At the one-shot HSE06 on r2SCAN+rVV10 orbitals and geometries level, an isolated Al₂O₃(100) slab of 8 cation layers built from the θ phase (C2/m) (indexed on a 11.8 × 2.9 × 5.6 Å cell, bare) (remark: this method missed its lab check; the k-mesh can miss a band edge) shows a mean bulk-based ionization potential (IP) of the top and bottom surfaces of 7.87 eV.

According to transition-state theory on HSE06-D3(BJ)//r2SCAN+rVV10, the etch step (*Ge)Ge(OH)3 + H2O(g) → *GeH + Ge(OH)4(g) (H2O breaking the last Ge-Ge back bond; once the site has reacted with 2 H2O) on Si0.5Ge0.5(100)-(2×1), with one H on each dimer atom (1.22 nm² cell) (remark: r2SCAN+rVV10 missed its lab check on barriers; one random arrangement of the alloy) has a log10 of the gas-surface reaction rate per open site in s⁻¹ at 1 Torr and 25 °C, gas phase as the initial state of -19.9, a log10 of the gas-surface reaction rate per open site in s⁻¹ at 1 Torr and 250 °C, gas phase as the initial state of -10.7, a log10 of the gas-surface reaction rate per open site in s⁻¹ at 1 Torr and 600 °C, gas phase as the initial state of -5.7, a log10 of the rate constant (s⁻¹) from the adsorbed state at 25 °C of -16.0, a log10 of the rate constant (s⁻¹) from the adsorbed state at 250 °C of -4.2 and a log10 of the rate constant (s⁻¹) from the adsorbed state at 600 °C of 2.1.

According to scalar-relativistic r2SCAN, an isolated pair of neutral Cu and La atoms (lowest electronic state found, spin-unrestricted) has a net number of unpaired spins at a separation of 1.6 Å of 2, a net number of unpaired spins at a separation of 1.8 Å of 2, a net number of unpaired spins at a separation of 2 Å of 2 and a net number of unpaired spins at a separation of 2.2 Å of 2.

At the LDA level, Gd,Nb-codoped polar orthorhombic HfO₂ (Pca2₁) with 12.5% Gd and 12.5% Nb on the cation sites (stress-free, one quasi-random Hf24Gd4Nb4O64 cell) (remark: not checked against measurements) shows a unit-cell edge length a of 5.205 angstrom, a cell parameter b of 5.011 angstrom and a cell parameter c of 5.031 angstrom.

At the optB88-vdW//rev-vdW-DF2 level, the splitting of an adsorbed O₂ molecule into 2 O adatoms on O-precovered Rh(111), initial O coverage 11.9 nm⁻² (1.01 nm² cell) (remark: the same calculation in rev-vdW-DF2 missed its lab check on clean surfaces' barriers; any barrier to entering the layer is left out) shows a transition-state energy referenced to the vapour-phase reactant of 0.02 eV.

At the PBE0-D3(BJ) level, the gas-phase reaction CH2 → CH + H shows a BDE_298 of 440.2 kJ mol⁻¹ and a reaction entropy at 298 K and 1 bar of 102 J/(mol K).

According to HSE06 on r2SCAN+rVV10 geometries, Zn and Zr co-doped wurtzite AlN (12.5% and 12.5% of cation sites, respectively) (stress-free, one quasi-random Al36Zn6Zr6N48 cell, uniform polarization reversal through the layered hexagonal structure) has a theoretical band gap E_g (at the transition state) of 2.11 eV.

At the r2SCAN + T-matrix and Boltzmann transport level, interstitial hydrogen (Hᵢ) in diamond cubic elemental silicon [Fd-3m] (charge -1, no free-carrier scattering, 1e20 defects/cm³) (remark: this method missed its lab check on dopants that give free carriers) shows a reduction in lattice thermal conductivity at 300 K of 24 % and a Δ(1/κ) at 300 K of 2.0 m K/kW.

According to ωB97M-V//ωB97X-D3(BJ), an intermediate of the gas-phase ligand exchange AlF3 + Al(C2H5)3 → Al(C2H5)F2 + Al(C2H5)2F (singlet, with both the old and the new bonds) (remark: not checked against measurements) has an enthalpy at 298 K with respect to the infinitely separated reactants of -162.0 kJ mol⁻¹.

At the RPBE//rev-vdW-DF2 level, the reaction Ru(C6H6)* → Ru(cyclo[CCHCHCHCHCH])* + H* on Ru(10-11) shows a reaction barrier measured from the adsorbed reactant of 0.68 eV.

At the HSE06 level, substitutional gallium (Ga_Hf) near the interface in an amorphous HfO₂-on-InGaZn₄O₇ stack, both layers amorphous (3.8 Å into the amorphous HfO2 from interface 1, at a site bonded to 7 O) (remark: one site in one model; a metastable level; includes a wider rearrangement of the stack; not converged with the cell's size; its depth differs with its charge; this method missed its lab check) shows a (0/-1) charge transition level above the VBM of amorphous HfO₂ of 1.01 eV and a (0/-1) charge transition level below the CBM of amorphous HfO₂ of 4.55 eV.

At the r2SCAN-D4//ωB97X-D3(BJ) level, the gas-phase dissociation IrMe(CO)2 → Ir(CO)2 + CH3 (remark: not checked against measurements) shows a ΔE_diss(0 K) of 2.37 eV.

At the r2SCAN level, Sc-doped tetragonal (P42/nmc) Hf₀.₅Zr₀.₅O₂ with Sc on 6.25% of cation sites and compensating vacancies on 1.56% of O sites (clamped to the polar phase's (001) plane at 0% biaxial strain, in its own lowest orientation, one quasi-random Hf15Zr15Sc2O63 cell) (remark: not checked against measurements) shows a mean optical dielectric constant of 4.85.

According to r2SCAN, the metal atom (of those within 4 Å) whose 1s level changes most at interstitial H (charge +1) in a-InGaZnO₄ cooled at a rate of 270 × 10¹² K/s (remark: such values missed their lab check; a learned potential made the glass; some sites include a lasting rearrangement of the glass) has an average magnitude of C_Q(⁷¹Ga) over 12 such Ga sites of 17.7 MHz, a lowest gallium-71 quadrupolar coupling magnitude C_Q across 12 sites where the atom is gallium of 6.8 MHz, a ⁷¹Ga QCC magnitude (C_Q), max. of 12 sites where the metal is Ga of 28.1 MHz, a 1σ width of the distribution of ⁷¹Ga quadrupolar coupling magnitudes C_Q over 12 sites where that atom is gallium of 6.4 MHz, a size of the quadrupole coupling C_Q of ⁷¹Ga (mean over the 9 sites where it's bonded to 4 O) of 16.9 MHz and a size of the quadrupole coupling C_Q of ⁷¹Ga (mean over the 3 sites where it's bonded to 5 O) of 20.1 MHz.

At the ωB97M-V/SMD//B3LYP-D4 level, the intermediate in the aqueous cleavage of the Si-Br bond of SiH2(SiH3)-Br (a cluster model of silicon after a halogen's etch) by HF2⁻ (3 further explicit waters, etchant at 1 mol/L, associative path; at this point: adduct) shows a Wiberg index of the scissile Si–Br bond to the leaving group of 0.25, an IAO-derived charge of the silicon center of 0.81 e, an IAO partial charge of the leaving bromine atom of -0.73 e and a bond order (Wiberg) of the new Si–F linkage of 0.49.

According to r2SCAN with HSE06 band edges, interstitial aluminum (Alᵢ) in α-tellurium(IV) oxide (remark: a lower state may be missing; such peaks were too low in GaN) has a PL peak position for radiative electron capture by the +2 charge state of 1.52 eV.

At the HSE06-D3(BJ)//r2SCAN+rVV10 level, a neutral Al atom on Si's site in Cl-covered Si(110) (1.25 nm² cell) (remark: r2SCAN+rVV10 missed its lab check; includes the strain of a crowded layer) shows a segregation energy from the sixth atomic layer to the top atomic layer, with that site's Cl gone to the gas as ½ Cl2 (negative if favourable) of 0.97 eV.

At the LDA level, perovskite SrTiO₃ with 1 Ti replaced by In and 1 O by F in a supercell of 4 formula units (lowest arrangement found, stress-free, space group P1, pseudocubic axes a ≤ b ≤ c, single domain at 0 K and fixed strain) (remark: the same calculation in r2SCAN+rVV10 missed its lab check; the cell is polar, so this may be a frozen ferroelectric's response; omits the quantum motion that keeps real SrTiO3 non-polar) shows a mean static relative permittivity of 72.0, a static dielectric tensor component ε_aa of 87.8, an ε_b(0) of 68.3 and a static dielectric tensor component ε_cc of 60.0.

According to LC-ωPBE-D3(BJ)/SMD//B3LYP-D4 with no outer waters and a literature proton hydration energy, the aqueous half-reaction [Sn(H2PO4)(OH)3(H2O)2] + 2 e⁻ ⇌ [Sn(HPO4)(OH)2]²⁻ + 3 H2O (ligand, in any protonation state: phosphate) (remark: the same calculation in ωB97M-V/SMD missed its lab check; the method's mean absolute error on like measurements is 0.44 V) has a standard reduction potential vs. SHE of -0.19 V.

At the DD-r2SCAN level, interstitial titanium (Tiᵢ) in m-hafnium dioxide (net spin 1 μB at charge +3 and 0 μB at charge +2) (remark: the spin is unsure; a lower electronic state was found; the host also self-traps holes; such values missed their lab check) shows a vertical emission energy for recombination of a valence band hole with the defect in charge state +2 of 2.75 eV and a vertical optical ionization energy, hole to the valence band, initial charge state +3 of 4.73 eV.

At the r2SCAN+rVV10 level, the band of the antisymmetric deformation of CH3 bonded to Si (4 modes per cell) at the reacting site after the step O-H* + SiMe3Cl → O-SiMe2Cl* + CH4 on (101) surface of α-cristobalite SiO₂ with 4.9 Q³ silanols/nm² (1.6 nm² cell) (remark: not checked against measurements; the product may have lower forms) shows an IR intensity per cell from the dynamic dipole normal to the surface of 8.6 km/mol.

At the rev-vdW-DF2 level, the band of the symmetric Si-C stretch of CH3 bonded to Si (one mode per cell) at the reacting site after the step O-H* + SiMe3(NMe2) → O-SiMe3* + HNMe2 on hydroxylated MgO(111), with 13.1 bridging OH per nm² (0.9 nm² cell) (remark: not checked against measurements; the product may have lower forms) shows an IR intensity per cell from the dynamic dipole normal to the surface of 2.7 km/mol.

At the r2SCAN level, a hydrogen–boron defect pair (Hᵢ–B_Si) in β-trisilicon tetranitride (charge 0) (remark: such values missed their lab check) shows a Si 2p binding-energy shift from the defect-free crystal in the initial-state approximation (average of 2 atoms 2.8 Å from the defect center) of -0.20 eV, a ΔE_B(Si 2p) w.r.t. perfect bulk (initial-state approx., 1 atom, 3.1 Å from defect center) of -0.03 eV, a ΔE_B(N 1s) w.r.t. perfect bulk (initial-state approx., 1 atom, 3.2 Å from defect center) of 0.03 eV, a ΔE_B(Si 2p) w.r.t. perfect bulk (initial-state approx., 1 atom, 3.5 Å from defect center) of -0.07 eV, a ΔE_B(Si 2p) w.r.t. perfect bulk (initial-state approx., 1 atom, 3.6 Å from defect center) of 0.11 eV and a ΔE_B(Si 2p) w.r.t. perfect bulk (initial-state approx., 1 atom, 3.7 Å from defect center) of 0.07 eV.

At the r2SCAN level, a single F-for-O substitution in an amorphous oxide with cation composition In:Ga:Zn = 5:1:3 (Fermi level at the conduction band minimum, against ½F2 and ½O2) (remark: a learned potential made the glass; not checked against measurements; some sites trap no further electrons) shows a root-mean-square deviation of the formation energy from its site average, charge +1 of 0.45 eV.

At the DD-r2SCAN level, a vacancy–nitrogen defect pair (VO–NO) in hafnium zirconate [Pc] (an ordered alloy, in its lowest form at each charge) (remark: not checked against measurements) shows a relaxation volume of the defect with charge 0 of 0.5 Å^3.

At the r2SCAN level, a Zn atom (bonded to 5 O; to 4 O without the defect; 2.86 Å from the defect) at interstitial H (charge -1; as a hydroxyl; nearest metals Zn at 2.6 Å, In at 2.7 Å, In at 2.8 Å, Zn at 2.9 Å and In at 3.1 Å) in amorphous In-Zn oxide (In:Zn = 2:1) (remark: such values missed their lab check; a learned potential made the glass; it may ionize in a larger cell; metals trap two of the electrons, and in HSE06 such forms are almost never as stable as charge +1) shows a ⁶⁷Zn quadrupolar coupling constant C_Q of 15.2 MHz and a η (EFG) of 0.37.

At the r2SCAN level, a Zn atom (neighbours O at 1.90, 1.98, 2.02 and 2.06 Å; nearest metal Zn at 3.05 Å; 2.55 Å from the defect) at interstitial H (charge +1; as a hydroxyl; nearest metals Zn at 2.5 Å, Zn at 2.6 Å, In at 2.8 Å, Zn at 2.8 Å and Zn at 2.9 Å) in a-InGaZnO (In:Ga:Zn = 1:1:2) (remark: not checked against measurements; a learned potential made the glass; without the cell's charged background, about 0.2 eV higher per unit of positive charge; with the core hole its sign may differ) shows a Zn 1s BE shift (initial state only) vs. mean Zn BE of the defect-free film of -0.14 eV and an initial-state Zn 1s core-level shift (CLS) from the same atom's binding energy in the pristine structure of 0.44 eV.

At the HSE06 on r2SCAN+rVV10 geometries level, zinc blende ZnO with Na on 4.17% of the cation sites and Sc on 4.17% of the cation sites (stress-free, one quasi-random Zn44Na2Sc2O48 cell) (remark: not checked against measurements) shows a total energy difference with respect to the wurtzite phase of 36.4 meV per formula unit.

According to r2SCAN+rVV10, the rutile phase of TiO₂ ((100) film clamped to the lattice of IrO2, space group Pnn2, the ideal rutile cell's axes) (remark: this method missed its lab check; the cell is polar, so this may be a frozen ferroelectric's response; r2SCAN+rVV10 missed a lab check of how strain shifts anatase's soft mode; undoped rutile TiO2 comes out much too soft) has a soft TO mode frequency for E ∥ a of 175 cm-1, a soft-mode frequency along the b axis of 177 cm-1, a soft phonon frequency for polarization along c of 253 cm-1, a proportion of the ionic dielectric response along a arising from the soft phonon of 0.85, a b-axis soft-mode contribution normalized to the b-axis ionic dielectric constant of 0.84 and a fraction of the c-axis ionic permittivity due to the soft mode of 0.94.

At the PBEsol on HSE06 geometries level, the model's 2 O atoms bonded to three Al and one Zn in the amorphous Al2O3 in a stack of all-amorphous Al₂O₃-on-InGa₃Zn₂O₈ stack (remark: atoms' shifts narrowly missed their lab check; one small model of the interface; includes this model's interface dipole) shows an average initial-state O 1s core-level shift relative to the mean binding energy inside the amorphous InGa₃Zn₂O₈ of -0.26 eV, a minimum O 1s binding-energy shift in the initial-state approximation, referenced to the mean line inside the amorphous InGa₃Zn₂O₈ layer of -0.31 eV and a max. initial-state O 1s BE shift (vs. mean BE inside the a-InGa₃Zn₂O₈) of -0.22 eV.

According to r2SCAN, Ni_i at the As-terminated core of the 30° Shockley partial in gallium(III) arsenide [F-43m] (Burgers vector 1/6⟨112⟩, line along ⟨110⟩, glide plane (111), core structure: glide set, with its core atoms paired along the line, one defect per 16.0 Å of line) (remark: this method missed its lab check in Si) has a binding energy to the dislocation in charge state 0 (positive = attractive) of 0.65 eV.

At the r2SCAN+rVV10 level, a parallel two-layer stack with HfS₂ (AbC) below and SnS₂ (AbC) above (sites lettered from the bottom, anions in capitals, strained to a common lattice) (remark: not checked against measurements) shows an interlayer separation measured between the facing planes of atoms of 3.040 angstrom, an electrostatic potential difference (vacuum above minus vacuum below) of -20.3 mV, an interlayer shear mode (SM) frequency for rigid layers of 17.3 cm-1, a LB mode frequency (rigid-layer approximation) of 32.0 cm-1 and an electron transfer from the bottom layer to the top layer of 0.99 ×10¹² cm⁻².